{"formula": "Pb₂CGe", "sg": "No. 160", "xc": "PET-OMAD-S (machine-learned potential)", "polycrystalline shear modulus in the Voigt-Reuss-Hill approximation [GPa]": 20.11, "Hill-averaged Young's modulus [GPa]": 53.66, "single-crystal elastic constant C11 [GPa]": 74.99, "single-crystal elastic constant C12 [GPa]": 37.14, "single-crystal elastic constant C13 [GPa]": 41.32, "single-crystal elastic constant C33 [GPa]": 100.9}
{"formula": "FrK2F3", "sg": "P-3m1", "xc": "PET-MAD-S 1.6 (machine-learned potential)", "polycrystalline shear modulus in the Voigt-Reuss-Hill approximation [GPa]": 13.25, "Hill-averaged Young's modulus [GPa]": 34.67, "single-crystal elastic constant C11 [GPa]": 47.87, "single-crystal elastic constant C12 [GPa]": 19.18, "single-crystal elastic constant C13 [GPa]": 24.24, "single-crystal elastic constant C33 [GPa]": 41.00}
{"formula": "Co₃Pt₂", "sg": "No. 166", "xc": "MACE-MPA-0 (machine-learned potential)", "polycrystalline shear modulus in the Voigt-Reuss-Hill approximation [GPa]": 106.6, "Hill-averaged Young's modulus [GPa]": 276.4, "single-crystal elastic constant C11 [GPa]": 412.6, "single-crystal elastic constant C12 [GPa]": 169.8, "single-crystal elastic constant C13 [GPa]": 127.8, "single-crystal elastic constant C33 [GPa]": 369.4}
{"formula": "AlGa₃P₂Sb₂", "sg": "No. 156", "xc": "PET-OMat-S (machine-learned potential)", "polycrystalline shear modulus in the Voigt-Reuss-Hill approximation [GPa]": 30.06, "Hill-averaged Young's modulus [GPa]": 76.44, "single-crystal elastic constant C11 [GPa]": 97.01, "single-crystal elastic constant C12 [GPa]": 37.39, "single-crystal elastic constant C13 [GPa]": 27.41, "single-crystal elastic constant C33 [GPa]": 123.9}
{"formula": "SrSnSSe", "sg": "Pmm2", "xc": "DFT (PBEsol)", "polycrystalline shear modulus in the Voigt-Reuss-Hill approximation [GPa]": 21.99, "Hill-averaged Young's modulus [GPa]": 56.52, "Poisson's ratio (Hill)": 0.285, "longitudinal wave velocity of the polycrystalline aggregate [km/s]": 3.885, "aggregate shear-wave velocity V_S [km/s]": 2.131}
{"formula": "AlInCdTe₄", "sg": "No. 82", "xc": "PET-MAD-S 1.6 (machine-learned potential)", "polycrystalline shear modulus in the Voigt-Reuss-Hill approximation [GPa]": 14.84, "Hill-averaged Young's modulus [GPa]": 37.50, "single-crystal elastic constant C11 [GPa]": 39.05, "single-crystal elastic constant C12 [GPa]": 15.27, "single-crystal elastic constant C13 [GPa]": 22.81, "single-crystal elastic constant C33 [GPa]": 38.78}
{"formula": "AlZnAgSc", "sg": "No. 216", "xc": "PET-OMAD-S (machine-learned potential)", "polycrystalline shear modulus in the Voigt-Reuss-Hill approximation [GPa]": 30.92, "Hill-averaged Young's modulus [GPa]": 83.57, "single-crystal elastic constant C11 [GPa]": 111.5, "single-crystal elastic constant C12 [GPa]": 84.83, "single-crystal elastic constant C44 [GPa]": 53.75, "Poisson's ratio (Hill)": 0.351}
{"formula": "ZnLiFrTeSe", "sg": "No. 20", "xc": "PET-MAD-S 1.6+D3(BJ) (machine-learned potential)", "polycrystalline shear modulus in the Voigt-Reuss-Hill approximation [GPa]": 17.11, "Hill-averaged Young's modulus [GPa]": 41.65, "Poisson's ratio (Hill)": 0.217, "longitudinal wave velocity of the polycrystalline aggregate [km/s]": 2.883, "aggregate shear-wave velocity V_S [km/s]": 1.733, "Debye temperature from elastic wave velocities [K]": 185.2}
{"formula": "Sn5S2Te3", "sg": "Cm", "xc": "DFT (LDA)", "polycrystalline shear modulus in the Voigt-Reuss-Hill approximation [GPa]": 25.64, "Hill-averaged Young's modulus [GPa]": 64.17, "Poisson's ratio (Hill)": 0.251, "longitudinal wave velocity of the polycrystalline aggregate [km/s]": 3.506, "aggregate shear-wave velocity V_S [km/s]": 2.021, "Debye temperature from elastic wave velocities [K]": 221.3}
{"formula": "NaCl-type tin(II) selenide", "xc": "DFT (PBEsol)", "polycrystalline shear modulus in the Voigt-Reuss-Hill approximation [GPa]": 29.61, "Hill-averaged Young's modulus [GPa]": 75.40, "single-crystal elastic constant C11 [GPa]": 144.7, "single-crystal elastic constant C12 [GPa]": 10.70, "single-crystal elastic constant C44 [GPa]": 15.91, "Poisson's ratio (Hill)": 0.273, "measured": "SnSe (α, Pnma): shear modulus = 16 GPa, Young's modulus = 39 GPa, Poisson's ratio = 0.22"}
{"formula": "YHfZn4", "sg": "P4/mmm", "xc": "PET-OMAD-S (machine-learned potential)", "polycrystalline shear modulus in the Voigt-Reuss-Hill approximation [GPa]": 39.41, "Hill-averaged Young's modulus [GPa]": 102.4, "single-crystal elastic constant C11 [GPa]": 106.7, "single-crystal elastic constant C12 [GPa]": 73.72, "single-crystal elastic constant C13 [GPa]": 69.20, "single-crystal elastic constant C33 [GPa]": 132.5}
{"formula": "GeTaSi₂C₃Sn", "sg": "No. 8", "xc": "PET-MAD-S 1.6 (machine-learned potential)", "polycrystalline shear modulus in the Voigt-Reuss-Hill approximation [GPa]": 55.61, "Hill-averaged Young's modulus [GPa]": 147.8, "Poisson's ratio (Hill)": 0.329, "longitudinal wave velocity of the polycrystalline aggregate [km/s]": 5.887, "aggregate shear-wave velocity V_S [km/s]": 2.974, "Debye temperature from elastic wave velocities [K]": 399.6}
{"formula": "Nb₃TaP₃N", "sg": "No. 8", "xc": "PET-OMAD-S (machine-learned potential)", "polycrystalline shear modulus in the Voigt-Reuss-Hill approximation [GPa]": 118.4, "Hill-averaged Young's modulus [GPa]": 298.7, "ω_max(Γ) of the simulation cell [cm^-1]": 445.9, "enthalpy of mixing ΔH_mix from the Cm end members TaNb₃P₄ and TaNb₃N₄ [meV atom⁻¹]": 129.6, "Poisson's ratio (Hill)": 0.262, "longitudinal wave velocity of the polycrystalline aggregate [km/s]": 6.683}
{"formula": "Cd4HgSe5", "sg": "I-4m2", "xc": "DFT (PBEsol)", "polycrystalline shear modulus in the Voigt-Reuss-Hill approximation [GPa]": 15.21, "Hill-averaged Young's modulus [GPa]": 41.58, "single-crystal elastic constant C11 [GPa]": 77.41, "single-crystal elastic constant C12 [GPa]": 32.49, "single-crystal elastic constant C13 [GPa]": 46.05, "single-crystal elastic constant C33 [GPa]": 62.76}
{"formula": "InAlGa2PSb3", "sg": "Cm", "xc": "PET-OMat-S (machine-learned potential)", "polycrystalline shear modulus in the Voigt-Reuss-Hill approximation [GPa]": 27.11, "Hill-averaged Young's modulus [GPa]": 68.48, "ω_max(Γ) of the simulation cell [cm^-1]": 345.8, "enthalpy of mixing ΔH_mix from the R3m end members InGa₃PSb₃ and InAl₃PSb₃ [meV atom⁻¹]": 0.792, "Poisson's ratio (Hill)": 0.263, "H_V (empirical estimate) [GPa]": 4.093}
{"formula": "C₃GeSi₆", "sg": "No. 160", "xc": "PET-OMat-S (machine-learned potential)", "polycrystalline shear modulus in the Voigt-Reuss-Hill approximation [GPa]": 70.42, "Hill-averaged Young's modulus [GPa]": 176.3, "single-crystal elastic constant C11 [GPa]": 186.3, "single-crystal elastic constant C12 [GPa]": 41.66, "single-crystal elastic constant C13 [GPa]": 93.92, "single-crystal elastic constant C33 [GPa]": 293.3}
{"formula": "Ir₄Cu₃Ge₂", "sg": "No. 164", "xc": "MACE-MPA-0 (machine-learned potential)", "polycrystalline shear modulus in the Voigt-Reuss-Hill approximation [GPa]": 57.96, "Hill-averaged Young's modulus [GPa]": 160.9, "single-crystal elastic constant C11 [GPa]": 360.6, "single-crystal elastic constant C12 [GPa]": 217.9, "single-crystal elastic constant C13 [GPa]": 174.2, "single-crystal elastic constant C33 [GPa]": 315.2}
{"formula": "RbCsZn2As2", "sg": "P-3m1", "xc": "SevenNet-l3i5 (machine-learned potential)", "polycrystalline shear modulus in the Voigt-Reuss-Hill approximation [GPa]": 14.82, "Hill-averaged Young's modulus [GPa]": 36.48, "single-crystal elastic constant C11 [GPa]": 68.09, "single-crystal elastic constant C12 [GPa]": 22.09, "single-crystal elastic constant C13 [GPa]": 6.79, "single-crystal elastic constant C33 [GPa]": 25.30}
{"formula": "GaIn₂Sc₃N₆", "sg": "No. 156", "xc": "PET-MAD-S 1.6 (machine-learned potential)", "polycrystalline shear modulus in the Voigt-Reuss-Hill approximation [GPa]": 50.93, "Hill-averaged Young's modulus [GPa]": 136.2, "single-crystal elastic constant C11 [GPa]": 226.3, "single-crystal elastic constant C12 [GPa]": 113.7, "single-crystal elastic constant C13 [GPa]": 108.9, "single-crystal elastic constant C33 [GPa]": 158.8}
{"formula": "AlPS₂TeSe", "sg": "No. 1", "case": "1:1 superlattice", "xc": "PET-OMAD-S (machine-learned potential)", "polycrystalline shear modulus in the Voigt-Reuss-Hill approximation [GPa]": 11.85, "Hill-averaged Young's modulus [GPa]": 29.43, "ω_max(Γ) of the simulation cell [cm^-1]": 498.5, "Poisson's ratio (Hill)": 0.242, "longitudinal wave velocity of the polycrystalline aggregate [km/s]": 3.119, "aggregate shear-wave velocity V_S [km/s]": 1.820}
{"formula": "ZrTeS₄", "sg": "No. 10", "xc": "PET-MAD-S 1.6+D3(BJ) (machine-learned potential)", "polycrystalline shear modulus in the Voigt-Reuss-Hill approximation [GPa]": 20.85, "Hill-averaged Young's modulus [GPa]": 51.25, "Poisson's ratio (Hill)": 0.229}
{"formula": "PtRh₂LuB", "sg": "No. 123", "xc": "PET-OMat-S (machine-learned potential)", "polycrystalline shear modulus in the Voigt-Reuss-Hill approximation [GPa]": 74.79, "Hill-averaged Young's modulus [GPa]": 198.5, "single-crystal elastic constant C11 [GPa]": 314.3, "single-crystal elastic constant C12 [GPa]": 133.3, "single-crystal elastic constant C13 [GPa]": 118.9, "single-crystal elastic constant C33 [GPa]": 350.6}
{"formula": "Lu3AsS2", "sg": "P-3m1", "xc": "PET-OMat-S (machine-learned potential)", "polycrystalline shear modulus in the Voigt-Reuss-Hill approximation [GPa]": 48.91, "Hill-averaged Young's modulus [GPa]": 125.1, "single-crystal elastic constant C11 [GPa]": 156.5, "single-crystal elastic constant C12 [GPa]": 52.11, "single-crystal elastic constant C13 [GPa]": 73.90, "single-crystal elastic constant C33 [GPa]": 135.8}
{"formula": "BaSr2Ca2Mg", "sg": "I-4m2", "xc": "MACE-MPA-0 (machine-learned potential)", "polycrystalline shear modulus in the Voigt-Reuss-Hill approximation [GPa]": 7.67, "Hill-averaged Young's modulus [GPa]": 19.46, "ω_max(Γ) of the simulation cell [cm^-1]": 160.7, "enthalpy of mixing ΔH_mix from the P4/mmm end members BaCa₄Mg and BaSr₄Mg [meV atom⁻¹]": 9.95, "Poisson's ratio (Hill)": 0.269, "longitudinal wave velocity of the polycrystalline aggregate [km/s]": 3.108}
{"formula": "CuNa₂LiO₂", "sg": "No. 139", "xc": "DFT (PBEsol)", "polycrystalline shear modulus in the Voigt-Reuss-Hill approximation [GPa]": 30.03, "Hill-averaged Young's modulus [GPa]": 75.66, "Poisson's ratio (Hill)": 0.260, "longitudinal wave velocity of the polycrystalline aggregate [km/s]": 5.599, "aggregate shear-wave velocity V_S [km/s]": 3.189}
{"formula": "AsSeBr", "sg": "No. 11", "xc": "rVV10", "polycrystalline shear modulus in the Voigt-Reuss-Hill approximation [GPa]": 12.23, "Hill-averaged Young's modulus [GPa]": 31.74, "Poisson's ratio (Hill)": 0.298, "orientationally averaged effective hole mass (harmonic average) [m0]": 1.010}
{"formula": "Sb2SSe2", "sg": "Pnnm", "xc": "MACE-MPA-0 (machine-learned potential)", "polycrystalline shear modulus in the Voigt-Reuss-Hill approximation [GPa]": 13.58, "Hill-averaged Young's modulus [GPa]": 32.29, "ω_max(Γ) of the simulation cell [cm^-1]": 217.4, "Poisson's ratio (Hill)": 0.189, "longitudinal wave velocity of the polycrystalline aggregate [km/s]": 2.706, "aggregate shear-wave velocity V_S [km/s]": 1.676}
{"formula": "Ba₆GeO₈", "sg": "No. 225", "xc": "PET-OMat-S+D3(BJ) (machine-learned potential)", "polycrystalline shear modulus in the Voigt-Reuss-Hill approximation [GPa]": 40.28, "Hill-averaged Young's modulus [GPa]": 102.7, "single-crystal elastic constant C11 [GPa]": 136.4, "single-crystal elastic constant C12 [GPa]": 45.76, "single-crystal elastic constant C44 [GPa]": 37.23, "Poisson's ratio (Hill)": 0.275}
{"formula": "CaPtP", "sg": "P63/mmc", "xc": "PET-OMAD-S (machine-learned potential)", "polycrystalline shear modulus in the Voigt-Reuss-Hill approximation [GPa]": 44.21, "Hill-averaged Young's modulus [GPa]": 114.8, "single-crystal elastic constant C11 [GPa]": 219.1, "single-crystal elastic constant C12 [GPa]": 124.7, "single-crystal elastic constant C13 [GPa]": 40.04, "single-crystal elastic constant C33 [GPa]": 104.6}
{"formula": "In₇P₅Sb₂", "sg": "No. 160", "xc": "DFT (PBEsol)", "polycrystalline shear modulus in the Voigt-Reuss-Hill approximation [GPa]": 25.76, "Hill-averaged Young's modulus [GPa]": 67.18, "single-crystal elastic constant C11 [GPa]": 95.30, "single-crystal elastic constant C12 [GPa]": 41.07, "single-crystal elastic constant C13 [GPa]": 33.35, "single-crystal elastic constant C33 [GPa]": 108.0}
{"formula": "MnZr₂B₄", "sg": "No. 71", "xc": "hybrid DFT (HSE06)", "remark": "doubtful", "polycrystalline shear modulus in the Voigt-Reuss-Hill approximation [GPa]": 129.3, "Hill-averaged Young's modulus [GPa]": 311.8, "ω_max(Γ) of the simulation cell [cm^-1]": 830.1, "enthalpy of mixing ΔH_mix from the Immm end members Zr₃B₄ and Mn₃B₄ [meV atom⁻¹]": 159.4, "Poisson's ratio (Hill)": 0.206, "longitudinal wave velocity of the polycrystalline aggregate [km/s]": 7.746}
{"formula": "NiGaSn", "sg": "F-43m", "xc": "SevenNet-l3i5 (machine-learned potential)", "polycrystalline shear modulus in the Voigt-Reuss-Hill approximation [GPa]": 20.86, "Hill-averaged Young's modulus [GPa]": 58.00, "single-crystal elastic constant C11 [GPa]": 114.0, "single-crystal elastic constant C12 [GPa]": 74.73, "single-crystal elastic constant C44 [GPa]": 21.73, "Poisson's ratio (Hill)": 0.390}